We ran r2SCAN meta-GGA on Ag3Pd in Pm-3m (remark: doubtful: it includes the strain energy of another functional's geometry) and found that its alloy formation energy referenced to the Fm-3m phases of silver and palladium is -72.39 meV/atom.